DFT-r2SCAN run on NiPtPd4Au2 intermetallic (I4/mmm, No. 139) finished: volume per atom = 15.2 Å3/atom